Computed values

NbW3Se6Te2 (space group P-6m2), +0.8% [1-100] uniaxial strain by mBEEF → mean density of states in a window of roughly ±0.4 eV centred on EF 0.245 states/eV per atom
NbW2Mo8 (space group C2/m), -2.4% biaxial strain in the (010) plane, other dimensions held by DFT-PBEsol → mean density of states in a window of roughly ±0.4 eV centred on EF 0.535 states/eV per atom, strain energy per atom 39.22 meV/atom, average of the two in-plane principal stresses (tension taken as positive) -17.76 GPa
Ca7Bi3O2 (space group I4/mmm), (001) in-plane biaxial strain of +0.8% by DFT-r2SCAN → mean density of states in a window of roughly ±0.4 eV centred on EF 0.403 states/eV per atom, strain energy per atom 0.723 meV/atom, average of the two in-plane principal stresses (tension taken as positive) 0.553 GPa
orthorhombic chrome carbide, at p = 3 GPa by DFT-PBEsol → mean density of states in a window of roughly ±0.4 eV centred on EF 0.675 states/eV per atom
Fe7Pd9 (space group I4/mmm) by DFT-PBEsol (remark: not the ground state) → mean density of states in a window of roughly ±0.4 eV centred on EF 1.504 states/eV per atom, DOS spin polarization near EF -13.00 %, largest on-site spin moment 2.969 μB
C20H20AsF6O4S12 (space group P-1), at p = 1 GPa by HSE06+D3(BJ) → mean density of states in a window of roughly ±0.4 eV centred on EF 0.059 states/eV per atom
La3Pd4Zn4 (space group Immm) by r2SCAN+D3(BJ)-ATM+SOC → mean density of states in a window of roughly ±0.4 eV centred on EF 0.514 states/eV per atom
Cr3Hf2Ta3C8 (space group P2/m), +1.5% uniaxial strain along [001] by DFT-HSE06 → mean density of states in a window of roughly ±0.4 eV centred on EF 0.178 states/eV per atom, DOS spin polarization near EF 30.07 %, largest on-site spin moment 2.450 μB
MgCdRh8Zn4Sn2 (space group I4/mmm), lattice fixed to that of MgCdRh8Zn4Ge2 by HISS → mean density of states in a window of roughly ±0.4 eV centred on EF 0.229 states/eV per atom
MoSn4S8Se2 (space group P3m1) by r2SCAN+rVV10 → mean density of states in a window of roughly ±0.4 eV centred on EF 0.164 states/eV per atom
Mg4La2NdPd4 (space group Immm) by DFT-PBEsol (remark: doubtful: the run may have ended in a false, metastable or unconverged electronic or spin state) → mean density of states in a window of roughly ±0.4 eV centred on EF 1.378 states/eV per atom, DOS spin polarization near EF 59.11 %
Pt5S3Se6Te (space group P3m1) by rev-vdW-DF2 → mean density of states in a window of roughly ±0.4 eV centred on EF 0.296 states/eV per atom